DFT results

[r²SCAN] Sr2PbGe2 (Cmmm, No. 65): D(E) averaged from about 0.2 eV below to about 0.2 eV above E_F = 0.354 states/eV per atom
[r²SCAN] WMo (Amm2, No. 38), (010) face, 8.9 Å thick film (remark: doubtful): D(E) averaged from about 0.2 eV below to about 0.2 eV above E_F = 0.828 states/eV per atom
[PBEsol] IrSi (P21/c), (100) surface, 8.4 Å film: D(E) averaged from about 0.2 eV below to about 0.2 eV above E_F = 0.463 states/eV per atom
[PBEsol] Nb2WSi2 (P4/mbm, No. 127): D(E) averaged from about 0.2 eV below to about 0.2 eV above E_F = 0.556 states/eV per atom, isotropic shear modulus μ (Hill approximation) = 131.5 GPa, aggregate Young's modulus Y (VRH) = 330.7 GPa, second-order elastic constant C11 = 410.5 GPa, second-order elastic constant C12 = 155.4 GPa, second-order elastic constant C13 = 155.2 GPa